| compound | case | functional | volume per cation site [Å³] | mean in-plane stress (positive if tensile) [GPa] |
|---|---|---|---|---|
| polar orthorhombic (Pca21) ZrO2 with Zn on 3.12% of the cation sites and compensating vacancies on 1.56% of the O sites | clamped to the polar phase's (001) plane at -2% biaxial strain, in its own lowest orientation, one quasi-random Zr31ZnO63 cell | r2SCAN+rVV10 | 33.79 | -1.3 |